Compound, Case, Functional, Remark, Result
low-density non-crystalline InGaZnO4 (mass density 5.24 g/cm³), metal with a share of the trapped electrons at interstitial H (charge -1; with two electrons trapped on metals), r2SCAN ΔSCF, not checked against measurements; a learned potential made the glass; most sites include a lasting rearrangement of the glass; most sites are probably less stable than at charge +1, "Ga 2p binding energy shift scatter (1σ, 11 sites where the selected atom is Ga) 0.18 eV"
amorphous In-Ga oxide (In:Ga = 1:5), metal atom (of those within 4 Å) whose 1s level changes most at an O vacancy (charge +2), r2SCAN ΔSCF, not checked against measurements; a learned potential made the glass; some sites include a lasting rearrangement of the glass, "Ga 2p binding energy shift scatter (1σ, 32 sites where the selected atom is Ga) 0.46 eV"
amorphous InGaZnO_x (In/Ga/Zn molar ratio 1/3/6), metal with a share of the trapped electrons at an O vacancy holding one H (charge -1; with two electrons trapped on metals), r2SCAN ΔSCF, not checked against measurements; a learned potential made the glass; some sites may ionize in a larger cell; some sites aren't minima in HSE06; some sites include a lasting rearrangement of the glass; most sites are probably less stable than at charge +1, "Ga 2p binding energy shift scatter (1σ, 23 sites where the selected atom is Ga) 0.23 eV"
amorphous InGaZnO_x (In/Ga/Zn molar ratio 3/1/1), metal with a share of the trapped electrons at an O vacancy holding one H (charge -1; with two electrons trapped on metals), r2SCAN ΔSCF, not checked against measurements; a learned potential made the glass; most sites may ionize in a larger cell; some sites aren't minima in HSE06; some sites include a lasting rearrangement of the glass; most sites are probably less stable than at charge +1, "Ga 2p binding energy shift scatter (1σ, 14 sites where the selected atom is Ga) 0.31 eV"
amorphous InGaZnO_x (In/Ga/Zn molar ratio 1/2/1), nearest metal to an H on metal at an O vacancy holding one H (charge +1), r2SCAN ΔSCF, not checked against measurements; a learned potential made the glass; some sites include a lasting rearrangement of the glass, "Ga 2p binding energy shift scatter (1σ, 18 sites where the selected atom is Ga) 0.19 eV; Zn 2p binding energy shift scatter (1σ, 4 sites where the selected atom is Zn) 0.35 eV"
"indium gallium oxide (amorphous, 1 In per 2 Ga)", nearest metal to an H on metal at an O vacancy holding two H (charge +2), HSE06 ΔSCF on r2SCAN geometries, not checked against measurements; a learned potential made the glass; some sites aren't minima in HSE06; some sites include a lasting rearrangement of the glass, "Ga 2p binding energy shift scatter (1σ, 8 sites where the selected atom is Ga) 0.23 eV"
amorphous InGaZnO_x (In/Ga/Zn molar ratio 3/2/1), nearest metal to an H on metal at an O vacancy holding one H (charge -1; with two electrons trapped on metals), r2SCAN ΔSCF, not checked against measurements; a learned potential made the glass; most sites may ionize in a larger cell; some sites include a lasting rearrangement of the glass; most sites are probably less stable than at charge +1, "Ga 2p binding energy shift scatter (1σ, 15 sites where the selected atom is Ga) 0.33 eV; In 3d binding energy shift scatter (1σ, 12 sites where the selected atom is In) 0.25 eV; Zn 2p binding energy shift scatter (1σ, 4 sites where the selected atom is Zn) 0.35 eV"